Computed values

r2SCAN run on Σ61 (954)[-111] symmetric tilt grain boundary in bcc Ta (remark: may depend on the cell's size) finished: shortest Ta-Ta distance = 2.65 Å